LDA on r2SCAN+rVV10 geometries run on free-standing ZrO2 slab (parent phase: polar orthorhombic Pca21, orientation: (101), cation layers: 8), bulk P along [001], 2 surface oxygen per face per 37 Å² cell replaced, each by 2 fluorine atoms (remark: not checked against measurements; it may have no barrier to the lower form; only metastable) finished: difference in vacuum energy level, positively poled face minus negatively poled face = -2.27 eV
LDA on r2SCAN+rVV10 geometries run on free-standing Hf0.5Zr0.5O2 slab (parent phase: polar orthorhombic Pca21, orientation: (111), cation layers: 8), polarization along the c axis, alternating Hf/Zr layers, OH⁻ added to the positive side and H⁺ to the negative side, 1 of each per 45 Å² surface cell (remark: not checked against measurements; sensitive to the arrangement of H) finished: difference in vacuum energy level, positively poled face minus negatively poled face = 0.71 eV
HSE06 on r2SCAN+rVV10 geometries run on a free-standing (101) film of 8 cation layers cut from polar orthorhombic (Pca21) HfO2, polar axis c, with 1 × (O added as a peroxide) on each face per 36 Å² cell (remark: not checked against measurements; it may have no barrier to the lower form; only metastable) finished: difference in vacuum energy level, positively poled face minus negatively poled face = -2.29 eV, ionization energy shift with respect to the bare film (referenced to the bulk band edge, average of both faces) = 1.26 eV